[r2SCAN] Ga2Ni3Nb3(1 0 0) slab (Cmcm), no spin: specific surface energy = 2.27 J m⁻²
[r2SCAN] Co2ScSi2 (I4/mmm): shear modulus G = 106 GPa, Young modulus = 263 GPa
[r2SCAN] MnErGe(2 0 1) slab (Pnma): workfunction = 3.65 eV
[r2SCAN] SrCdAl3 (I4mm), (112) surface: specific surface energy = 0.85 J m⁻²
[the study of a defect (r2SCAN, along one configuration coordinate)] AgLaCa2F8 (I4/mmm), substitutional Na impurity at the Ca site: defect electron-phonon coupling strength (Huang-Rhys S) = 38.1, acceptor-related photoluminescence bandwidth (room temperature) = 0.783 eV
[r2SCAN+rVV10] CuCeRbTe4 (P4/nmm): ΔHf = -0.99 eV atom⁻¹
[r2SCAN] Ga2Mn2LuC (P4/mmm): bulk modulus = 117 GPa
[r2SCAN] Zn2Th2Te (R-3m): calculated energy band gap = 0.00 eV
[G₀W₀@r2SCAN (with r2SCAN's spin-orbit coupling added)] WZn3N4 (Pmn21): calculated Eg^dir (G0W0+SOC) = 4.03 eV, lowest direct bandgap relative to the fundamental bandgap (one-shot GW with spin-orbit interaction) = 0.25 eV
[HSE06] TlKCO3 (P-3m1): calculated smallest valence-to-conduction band separation at the same k-point = 3.81 eV, calculated band gap including spin-orbit coupling = 3.07 eV
[r2SCAN] ZnTiHfN(0 0 1) slab (Cmcm): specific surface energy = 1.88 J m⁻²
[r2SCAN] Hg3Hf5(1 0 4) slab (P4/mmm): workfunction = 4.35 eV
[r2SCAN+rVV10] stannite Cu2ZnGeS4 (I-42m): ρ = 4.46 g/cc, energy above the convex hull of competing phases = -2 meV atom⁻¹, E_coh = 3.85 eV atom⁻¹; vs observed: density 4.354 g/cm³ (stannite, 300 K, X-ray)
[HSE06's gap, shifted by Allen-Heine-Cardona theory (r2SCAN) and a learned potential's expansion (of a structure that only it relaxed)] alpha-aluminum(III) oxide (R-3c): band gap at room temperature using r2SCAN phonons = 7.17 eV
[r2SCAN0] ringwoodite (dimagnesium silicate): ΔHf = -3.08 eV atom⁻¹; vs observed: formation enthalpy -512 kcal/mol, or -3.17 eV/atom (spinel, 298 K)
[r2SCAN+rVV10] AlZnAsS (Pmn21): lowest hole effective mass in any crystal direction = 0.17 m_e, hole effective mass in the heaviest direction = 24.46 m_e, energy separation between the VBM and the opposite-spin valence band edge = 0.00 eV, splitting between the top two valence bands at the VBM = 0.93 eV
[r2SCAN] Tl3GeF7 (P4/mbm): V/N = 17.1 A^3/atom
[r2SCAN] Sc6TeSe3(1 0 -2) slab (P21/m): specific surface energy = 0.73 J m⁻²
[r2SCAN] MgSr2N2 (I4/mmm): ΔHf = -0.64 eV atom⁻¹
[r2SCAN] Ti4N3 (Pm-3m): calculated energy band gap = 0.00 eV
[r2SCAN] Cr47MoC48 (P-62m): magnetization M = 0.00 μB per atom
[r2SCAN with the RPA's correction] Co3Ru (Fm-3m): average vacancy-set energy with RPA correction = 1.05 eV
[r2SCAN] Ni7Mo6 (R-3m): shear modulus G = 110 GPa, Young modulus = 288 GPa
[r2SCAN+rVV10] HgAg2GeSe2S2 (P1): bulk modulus = 46 GPa